DFT results

Te on Si's site next to a vacancy of Si in diamond cubic Si (Fd-3m) (charge -1, spin 1/2, about Cs symmetry, nucleus: Si with 3 Si at 2.35 to 2.36 Å and 1 Te at 2.62 Å, 4.52 Å from the atom with the most spin, mean of 2 alike) was studied in DD-PBE0 on HSE06 geometries (remark: the isotropic part lacks core polarization), where its isotropic ²⁹Si hyperfine parameter A_iso equals -9.67 MHz and its ²⁹Si anisotropic HFCC A_aniso (A∥ = A_iso + 2A_aniso) equals -3.18 MHz.